crystal & case & theory & remark & impurity segregation energy at its preferred segregation site, relative to its preferred site in bulk copper (negative if bound) [eV] \\
\hline
F solute at the fcc Cu Σ3 (111)[1$\bar{1}$0] STGB (coherent twin) & 1.51 solute atoms/nm² & RPBE & the same calculation in r2SCAN missed its lab check; the solute's site lies off the boundary plane & 0.00 \\